VCl3, sheet; LDA; magnetic moment per atom 0.5 μ_B/atom
ScCu2Zn (space group P4/mmm); BEEF-vdW; ΔHf -0.2 eV per atom